First-principles data

compound	space group	system	functional	result
HfRuSe4	P4/mmm	with the lattice vectors of HfSnSe4	PBE	density of states within about 0.2 eV of the Fermi level 0.528 states/eV per atom
BaO6SnSrTi	Pmmm	pressurized to 7.5 GPa	PET-OMat-S+D3(BJ) (machine-learned potential)	volume 13 Å³/atom